| crystal | symmetry | system | functional | remark | result |
|---|---|---|---|---|---|
| AlRu | No. 221 | kink in the [1-11]-directed step bounding the (110) terrace, unreconstructed, from the vicinal (6 5 -2) surface with kinks 8.6 Å apart and terraces 8.0 Å wide, the sort of kink that has 0.5 fewer Al atoms than the crystal and its terraces would have, for the Ru atom with 13 neighbours within 3.09 Å | DFT (PBEsol) | - | displacement u_⊥ from the bulk lattice site (normal to the vicinal plane, positive outwards) 0.35 Å; mean bond strain with respect to the bulk crystal 1.9 %; occupied d-band center relative to the Fermi level -2.50 eV |
| In2O3 in the amorphous state | - | O atom (neighbours In at 2.06 Å (which has 5 O), In at 2.17 Å (6 O), In at 2.20 Å (4 O); 2.69 Å from the defect) at an O vacancy with one H 2.8 Å away (charge -1; as H on metal; the missing O was bonded to 4 In; the metals nearest to the vacant site are In at 1.8 Å, In at 2.1 Å, In at 2.1 Å, In at 2.6 Å and In at 3.7 Å) | HSE06 ΔSCF on r2SCAN geometries | not checked against measurements; a learned potential made the glass; it may ionize in a larger cell; metals trap two of the electrons, and in HSE06 such forms are almost never as stable as charge +1; without the cell's charged background, about 0.2 eV higher per unit of positive charge | O 1s chemical shift in binding energy, referenced to the average of all O sites in the defect-free film -0.54 eV |
| isolated slab with 8 metal-atom layers built from bulk ferroelectric Pca21 HfO2 in the (011) orientation | - | polar axis c, 1×2 cell, with 3 × (F⁻ added on the positive face and O replaced by F on the negative face) per 74 Å² cell | LDA on r2SCAN+rVV10 geometries | not checked against measurements; includes the effect of the field from its faces' net charge; the bare film is only metastable; it may have no barrier to the lower form; only metastable | energy change relative to the clean slab per surface charge pair added, with HF uptake and H2O release (negative if favourable) -3.396 eV |
| β phase of the c(4×4) reconstruction of clean AlAs(001) | - | reaction In(CH3)3(g) → In(CH3)2* + CH3* (dissociative adsorption) at the two atoms of one dimer (bare As and bare As), the dimer is the middle one of its block, 1.28 nm² cell | RPBE//r2SCAN+rVV10 | not checked against measurements | reactant adsorption energy (negative if bound) 0.22 eV; ΔE from the isolated reactants to the product at the lowest-energy site found -0.30 eV |
| monoclinic O2Zr | - | substitutional W impurity at the Zr site, charge 0, spin 1, about C1 symmetry, nucleus: Zr with 7 O at 2.06 to 2.26 Å, 3.45 Å from the atom with the most spin | DD-PBE0 on HSE06 geometries | hardly checked against measurements for such a metal; the isotropic part lacks core polarization | ⁹¹Zr dipolar hyperfine term T (A∥ = a_iso + 2T) -0.36 MHz |
| wurtzite GaN | - | defect pair of a substitutional Be impurity at the Ga site and a substitutional P impurity at the N site, charge 0, spin 1/2, about Cs symmetry, nucleus: Ga with 3 N at 1.92 to 1.93 Å and 1 P at 2.25 Å, 2.25 Å from the atom with the most spin | HSE06 hybrid DFT | - | C_Q(⁶⁹Ga) 10.7 MHz; η_EFG 0.64; Voronoi spin population of the atom 0.011 electrons; N_s↑ − N_s↓ in the atom's PAW sphere -0.002 electrons; integrated p spin density inside the atomic PAW sphere 0.001 electrons; integrated d spin density inside the atomic PAW sphere 0.006 electrons |
| the gas-phase ion-pair formation e⁻ + P(NCO)3 → P(NCO)2⁺ + NCO⁻ + e⁻ | - | - | CCSD(T)//ωB97X-D3(BJ) | not checked against measurements | thermochemical threshold at 0 K 7.85 eV |
| Al(N(CH3)2)(iPr-amd) adsorbed on Al/Cu-terminated θ-CuAl2(101) | - | iPr-amd: N,N'-diisopropylacetamidinate | rev-vdW-DF2 | - | minimum bond length from adsorbed-species aluminum to surface copper 2.34 Å; shortest Al_ads–Al_surf distance 2.86 Å; minimum bond length from adsorbed-species nitrogen to surface aluminum 1.99 Å; d(Al–C) in the adsorbate 2.34 Å; d_max(C-C) within the adsorbate 1.53 Å; maximum Al-N bond length within the adsorbate 1.98 Å |